formula & space group & system & method & remark & result \\
\hline
Ce2O2S & P-3m1, No. 164 & (10-11) surface, 12.1-Å-thick slab & PBEsol & - & DOS within ~0.2 eV of EF 2.393 states/eV per atom; spin polarization P close to the Fermi level 93.15 %; largest atomic spin magnetic moment 0.809 μB \\
CaLa2Zn & Immm, No. 71 & (001) surface, 18.4-Å-thick slab & HSE06 & - & DOS within ~0.2 eV of EF 1.002 states/eV per atom \\
NiAuIn4 & P4/mmm & (101) surface, 3.7 Å film & r2SCAN & - & DOS within ~0.2 eV of EF 0.615 states/eV per atom \\
YTi2Ru3 & P4/mmm, No. 123 & (110) surface, 8.8-Å-thick slab & BLYP & doubtful & DOS within ~0.2 eV of EF 0.902 states/eV per atom \\
MgLa2N2 & I4/mmm, No. 139 & (100) surface, 9.3-Å-thick slab & HSE06 & - & DOS within ~0.2 eV of EF 0.372 states/eV per atom \\
TiMo2Al & F-43m, No. 216 & (110) surface, 4.4-Å-thick slab & r2SCAN+rVV10 & - & DOS within ~0.2 eV of EF 1.028 states/eV per atom \\
Mg2Rh & Cmcm, No. 63 & (001) surface, 13.4-Å-thick slab & PBEsol & - & DOS within ~0.2 eV of EF 0.367 states/eV per atom \\
LaAuCuGa2 & P4/nmm, No. 129 & (110) surface, 6.5-Å-thick slab & r2SCAN & - & DOS within ~0.2 eV of EF 0.813 states/eV per atom \\
CaPdGa2Ge & I4mm, No. 107 & (100) surface, 6.2-Å-thick slab & PBEsol & - & DOS within ~0.2 eV of EF 0.531 states/eV per atom \\
NiSe & P42/mnm & (110) surface, 9.1 Å film & LDA & - & DOS within ~0.2 eV of EF 0.903 states/eV per atom \\
Ni2AgIn & P-3m1, No. 164 & (10-10) surface, 5.8-Å-thick slab & PBEsol & - & DOS within ~0.2 eV of EF 1.023 states/eV per atom \\
Sc3Hf2ZrN6 & C2/m, No. 12 & (010) surface, 9.5-Å-thick slab & HSE06 & - & DOS within ~0.2 eV of EF 0.375 states/eV per atom \\
ordered Ba0.5Sr0.5RuO3 & I-42m, No. 121 & (100) surface, 8.3-Å-thick slab & r2SCAN & - & DOS within ~0.2 eV of EF 0.254 states/eV per atom; spin polarization P close to the Fermi level -39.54 %; largest atomic spin magnetic moment 1.251 μB \\
Sr3Ca4 & - & (101) slab, parent-cubic {710} orientation, thickness of about 9 Å, with replacement of the outermost calcium by lanthanum & r2SCAN & - & DOS within ~0.2 eV of EF 1.764 states/eV per atom \\
Ta2VC2 & - & (11-20) slab, slab thickness of about 9 Å, indexed in the ordered cell, Ta atoms nearest the surface replaced with Hf & SCAN+rVV10 & - & DOS within ~0.2 eV of EF 0.406 states/eV per atom \\
NbRhAu & I4mm, No. 107 & (110) surface, 11.9-Å-thick slab & r2SCAN & - & DOS within ~0.2 eV of EF 0.593 states/eV per atom \\